1. gas-phase electron-impact dissociative ionization Al(CF₃) + e⁻ → CF₃⁺ + Al + 2e⁻: PBE0-D3(BJ)//ωB97X-D3(BJ) (remark: not checked against measurements) thermochemical threshold energy at 0 K 11.93 eV
2. formation of the GeH(AsH₃)⁺/H⁻ ion pair in electron collisions with free GeH₂(AsH₃) molecules: PBE0-D3(BJ)//ωB97X-D3(BJ) (remark: not checked against measurements) thermochemical threshold energy at 0 K 9.03 eV
3. dissociative attachment process e + ZrH₃Cl → H + ZrH₂Cl⁻ in the gas phase: r2SCAN-D4//ωB97X-D3(BJ) (remark: not checked against measurements; a ground state's spin is unsure) thermochemical threshold energy at 0 K 1.83 eV
4. dissociative attachment process e + TeCl₃ → Cl + TeCl₂⁻ in the gas phase: PBE0-D3(BJ)//ωB97X-D3(BJ) (remark: not checked against measurements) thermochemical threshold energy at 0 K -0.95 eV
5. gas-phase ion-pair formation e⁻ + SiCpF3 → SiCpF2⁺ (rearranged) + F⁻ + e⁻: PBE0-D3(BJ)//ωB97X-D3(BJ) (remark: not checked against measurements) thermochemical threshold energy at 0 K 10.11 eV
6. gas-phase dissociative ionization e⁻ + InMe(OEt) → In(OEt)⁺ + CH3 + 2 e⁻: ωB97M-V//ωB97X-D3(BJ) (remark: not checked against measurements) thermochemical threshold energy at 0 K 8.84 eV
7. dissociative electron attachment to gas-phase (NbCl₅)2 yielding NbCl₅⁻ and NbCl₅: ωB97M-V//ωB97X-D3(BJ) (remark: not checked against measurements) thermochemical threshold energy at 0 K -2.81 eV
8. formation of the RuO(OH)₂⁺/O⁻ ion pair in electron collisions with free RuO₂(OH)₂ molecules: PBE0-D3(BJ)//ωB97X-D3(BJ) (remark: not checked against measurements) thermochemical threshold energy at 0 K 11.82 eV
9. dissociative electron ionisation of an isolated PdH molecule into Pd⁺, neutral H and 2 outgoing electrons: CCSD(T)//ωB97X-D3(BJ) (remark: not checked against measurements; includes a large, rough spin-orbit shift) thermochemical threshold energy at 0 K 10.57 eV
10. gas-phase dissociative electron attachment e⁻ + PMe2(OtBu) → PMe(OtBu)⁻ + CH3: PBE0-D3(BJ)//ωB97X-D3(BJ) (remark: not checked against measurements) thermochemical threshold energy at 0 K 2.54 eV
11. gas-phase negative ion formation via e⁻ + CH₃CF₃ → CH₃CF₂ + F⁻, parent molecule: 1,1,1-trifluoroethane: PBE0-D3(BJ)//ωB97X-D3(BJ) (remark: not checked against measurements) thermochemical threshold energy at 0 K 2.05 eV
12. gas-phase ion-pair formation e⁻ + ZnCl(NEtMe) → Zn(NEtMe)⁺ + Cl⁻ + e⁻: PBE0-D3(BJ)//ωB97X-D3(BJ) (remark: not checked against measurements) thermochemical threshold energy at 0 K 8.10 eV